Simulation summary

Crystal; Case; Functional; Lowest Wiberg bond order from Ag to the ligand's carboxyl O; Highest Wiberg bond order from Ag to the ligand's carboxyl O; Lowest Wiberg bond order from Ag to water; Highest Wiberg bond order from Ag to water
aqueous [Ag(C2O4)(H2O)2]⁻; "roughly tetrahedral, singlet, ligand bound by 2 carboxyl O; ligand, in any protonation state: oxalate"; ωB97M-V/SMD//B3LYP-D4 with no outer waters; 0.11; 0.12; 0.06; 0.13